Computed values

crystal & symmetry & method & remark & result \\
\hline
Co2NiSn & P4/mmm & SevenNet-l3i5 (machine-learned potential) & - & lowest optical phonon at the zone centre (negative if imaginary) 117.4 cm⁻¹ \\
TaW6Cu & P4/mmm & SevenNet-0 (machine-learned potential) & - & lowest optical phonon at the zone centre (negative if imaginary) 45.15 cm⁻¹ \\
ordered CdSe$_{0.25}$S$_{0.25}$Te$_{0.5}$ & Aem2 & PET-MAD-S 1.6+D3(BJ) (machine-learned potential) & - & lowest optical phonon at the zone centre (negative if imaginary) 29.21 cm⁻¹ \\
Sn$_{4}$ZnFe$_{2}$ & No. 166 & PET-OMat-S (machine-learned potential) & not the ground state & lowest optical phonon at the zone centre (negative if imaginary) 60.73 cm⁻¹ \\
Sn2CdS3 & I4/mmm & DFT-LDA & - & lowest optical phonon at the zone centre (negative if imaginary) 16.46 cm⁻¹ \\
ZrWSTe$_{3}$ & No. 156 & rev-vdW-DF2 & - & lowest optical phonon at the zone centre (negative if imaginary) 25.06 cm⁻¹ \\
Lu$_{5}$SbBi$_{4}$ & No. 87 & MACE-MPA-0 (machine-learned potential) & - & lowest optical phonon at the zone centre (negative if imaginary) 35.27 cm⁻¹ \\
Sn$_{4}$CuPdNi$_{2}$ & No. 164 & MACE-MPA-0 (machine-learned potential) & - & lowest optical phonon at the zone centre (negative if imaginary) 67.06 cm⁻¹ \\
TaRuNi$_{2}$O$_{6}$ & No. 146 & PET-OMat-S (machine-learned potential) & - & lowest optical phonon at the zone centre (negative if imaginary) 134.0 cm⁻¹ \\
TaWCo3Ni3 & Amm2 & HSE & - & lowest optical phonon at the zone centre (negative if imaginary) 95.06 cm⁻¹ \\
PbIrNb & No. 216 & DFT-LDA & - & lowest optical phonon at the zone centre (negative if imaginary) 161.5 cm⁻¹ \\
CdHgSTe & No. 160 & SG4 & - & lowest optical phonon at the zone centre (negative if imaginary) 23.66 cm⁻¹ \\
Ni$_{5}$HfAs & No. 123 & SevenNet-0 (machine-learned potential) & - & lowest optical phonon at the zone centre (negative if imaginary) 105.8 cm⁻¹ \\
carbon tetrafluoride (CF$_{4}$) & No. 15 & vdW-DF-C09 & - & lowest optical phonon at the zone centre (negative if imaginary) 45.04 cm⁻¹ \\
In$_{2}$Zn$_{3}$Se$_{6}$ & No. 146 & GGA-PBEsol & - & lowest optical phonon at the zone centre (negative if imaginary) 44.36 cm⁻¹ \\
SnNiRhPrSb & No. 129 & PET-OMat-S (machine-learned potential) & - & lowest optical phonon at the zone centre (negative if imaginary) 60.84 cm⁻¹ \\
InLi$_{2}$Gd$_{2}$ & No. 127 & GGA-PBEsol & - & lowest optical phonon at the zone centre (negative if imaginary) 54.78 cm⁻¹ \\
Lu2SbBi & R-3m & GGA-PBEsol & - & lowest optical phonon at the zone centre (negative if imaginary) 85.68 cm⁻¹ \\
C17H15NS4 & P1 & r2SCAN+D3(BJ) & doubtful: the cell isn't fully relaxed & lowest optical phonon at the zone centre (negative if imaginary) 52.04 cm⁻¹; mean electronic relative permittivity 3.870; long-wavelength refractive index (mean over directions) 1.967 \\
Au$_{3}$Ge & No. 139 & GGA-PBEsol & - & lowest optical phonon at the zone centre (negative if imaginary) 60.16 cm⁻¹ \\
Ni$_{2}$PtCo & No. 123 & PET-OMat-S (machine-learned potential) & - & lowest optical phonon at the zone centre (negative if imaginary) 140.2 cm⁻¹ \\
Sn$_{2}$Pb$_{3}$SeTe$_{4}$ & No. 44 & PET-MAD-S 1.6 (machine-learned potential) & - & lowest optical phonon at the zone centre (negative if imaginary) -40.84 cm⁻¹ \\
Pt$_{7}$Hf & No. 225 & GFN1-xTB (tight binding) & - & lowest optical phonon at the zone centre (negative if imaginary) 57.92 cm⁻¹ \\
Co$_{3}$MnHf$_{2}$ & No. 194 & PET-OMat-S (machine-learned potential) & not the ground state & lowest optical phonon at the zone centre (negative if imaginary) 61.84 cm⁻¹ \\